Calculated properties

compound; symmetry; method; remark; result
Heusler Ru2NbGa; Fm-3m; r2SCAN; -; "volumetric mass density 10.38 g/cm3; crystal binding energy relative to isolated atoms 6.05 eV atom⁻¹; DOS at the Fermi level 0.04 per eV per atom"
Ba2Mg3SiAs2; P6_3/mmc; r2SCAN+rVV10 with independent particles and HSE06's gap; -; "electronic contribution to the relative permittivity at the independent-particle level 10.82; spread of the absorption onset energy E_onset between polarisations 0.07 eV; absorption coefficient at 589 nm 22.69 per μm"
LiCuS; Cmme; HSE06; -; enthalpy of formation -0.88 eV atom⁻¹
beta-mercuric chromate; -; HSE06; -; theoretical minimum direct energy gap 2.70 eV
KBe4As3; P4/mmm; r2SCAN; without LO-TO splitting; highest-frequency Γ mode without LO–TO splitting 563 1/cm
Y2CBr2; R-3m; r2SCAN; -; conduction-band effective mass 0.56 m0
Au2SbP2; C2/m; r2SCAN; -; "plasmonic FOM (−Re ε/Im ε) at 633 nm 0.00; R(633 nm) 53 %; daylight transmittance at a film thickness of 10 nm 23 %; ΔR between polarizations at 633 nm 2 points; mean interband contribution to Im ε between 800 and 2500 nm 20.8; mean absorption cross section per unit volume of a small sphere in water at wavelengths from 700 to 1350 nm 3.0 μm² per μm³"
Li3ICl6; P-1; r2SCAN+D4; -; V/N 24.8 A^3/atom